Calculated properties

Compound & Symmetry & Theory & Formation enthalpy [eV per atom] \\
\hline
V5KTe8 & No. 12 & r²SCAN+rVV10 & -0.64 \\